{"formula": "(111) facet of MgO, hydroxylated to 13.1 bridging OH per nm²", "case": "surface Mg atom (bonded to 5 O; 1.1 Å below the adsorbate-free surface's top heavy atom; one of 3 alike) beside the adsorbed product of the step OH* + EtSH → SEt* + H2O, coverage 1.09 per nm²", "xc": "PBEsol ΔSCF on r2SCAN+rVV10 geometries", "remark": "its lab check passed, but had no case like this; its calibration, in a metal, may not carry over; the product may have lower forms", "E_B(Mg 2p3/2) (adsorbate-free surface E_vac = 0, calibrated to one experimental line) [eV]": 51.52}